Calculated properties

* Y2Zn3Sn3 in Pmmm: DFT (r2SCAN) volume per atom 22 Å3/atom
* YCu6In6 in Immm: DFT (r2SCAN) electron occupation of the 4d subshell per yttrium atom 2.4, mean energy of the filled yttrium 4d states measured from the Fermi level -2.32 eV, electron occupation of the 3d subshell per copper atom 9.7, mean energy of the filled copper 3d states measured from the Fermi level -3.30 eV, electron occupation of the 5s subshell per indium atom 1.2, mean energy of the filled indium 5s states measured from the Fermi level -5.98 eV
* Rb4ScSbCl12 in P4/mmm: r²SCAN+rVV10 density of states effective mass for electrons 1.4 m_0, effective DOS Nc (T = 300 K) 4.1e+19 per cm³, energy of the next conduction band above the lowest one 3.06 eV, hole effective mass 1.7 m_0, hole DOS effective mass 2.9 m_0, 300 K effective density of valence-band states NV 1.2e+20 per cm³
* Sc2HfCu4Ge4 in Immm: DFT (r2SCAN) bare Drude plasma energy 3.36 eV, minimum unscreened plasma energy over polarizations 2.55 eV, lowest plasmon frequency 16.55 eV, solar energy absorption of an opaque layer 48 %, visible transmittance T_vis at a film thickness of 10 nm 21 %, energy width ΔE of the hyperbolic window 0.00 eV